First-principles data

the reaction Rh(acac)(cod)* → Rh(acac)* + cod* on Rh(111) precovered with 15.9 Zn per nm², 1.57 nm² cell, acac: acetylacetonate, cod: 1,5-cyclooctadiene | RPBE//rev-vdW-DF2 (remark: only an estimate, as no saddle converged) | energy of the transition state relative to the gas-phase reactant: 2.69 eV
reaction Ti(CH3)2Cp2* → Ti(CH2)(CH3)Cp2* + H* on Si-terminated C54-TiSi2(111) precovered with 5.5 I per nm², 1.82 nm² cell | rev-vdW-DF2 (remark: this method missed its lab check on clean surfaces' barriers; the layer rearranges into a higher form than its reference, and a lower one may exist) | energy of the transition state relative to the gas-phase reactant: 0.84 eV | energy of the transition state less that on the clean surface, both relative to the gas: 1.03 eV